Calculated properties

the Ti-Mo compound TiMo [Cmmm] (uniaxially strained by +0.5% along [010]) was studied in SevenNet-l3i5 (machine-learned potential), where its volume equals 16.1 Å³/atom.